a-InGaZnO4, O atom (bonded to 2 Ga and 1 Zn; 3.11 Å from the defect) at an O vacancy (charge +2; the missing O was bonded to 1 In, 1 Ga and 1 Zn; nearest metals Zn at 2.0 Å, Ga at 2.3 Å, In at 2.5 Å, Ga at 3.1 Å and Ga at 3.3 Å) | HSE06 on r²SCAN geometries (remark: such values missed their lab check; a learned potential made the glass) | electric quadrupole coupling constant C_Q of the O-17 nucleus: 5.95 MHz